r²SCAN+D3(BJ) gives the (11-20) surface plane of Cd2SnS2Se in P3m1 (4.0 Å film) a surface energy γ of 0.4 J m-2.
r²SCAN+rVV10 predicts that the (110) surface plane of YAg2Al in Fm-3m (9.5 Å film) (remark: doubtful: it includes the strain energy of another functional's geometry) has a surface energy γ of 1.4 J m-2.
DFT (LDA) gives the (101) surface plane of Ni3CuAl2 in P4/mmm (8.2 Å film) a surface energy γ of 2.9 J m-2.
vdW-DF-cx predicts that the (100) surface plane of Zr2PtGe2 in C2/m (8.9 Å film) (remark: doubtful: it includes the strain energy of another functional's geometry) has a surface energy γ of 2.1 J m-2.
DFT (LDA) gives the (110) surface plane of CaY2Se4 in Imma (5.8 Å film) (remark: doubtful: it includes the strain energy of another functional's geometry) a surface energy γ of 0.5 J m-2.
PET-OMat-S (machine-learned potential) gives the (100) surface plane of LaY2Sc2 in P4/mbm (9.1 Å film) a surface energy γ of 0.8 J m-2.
DFT-HSE06 predicts that the (001) surface plane of La2NTe in P4/nmm (9.3 Å film) (remark: doubtful: it includes the strain energy of another functional's geometry) has a surface energy γ of 0.3 J m-2.
DFT (LDA) gives the (001) surface of USb in Fm-3m (12.2 Å film) a surface energy γ of 0.9 J m-2.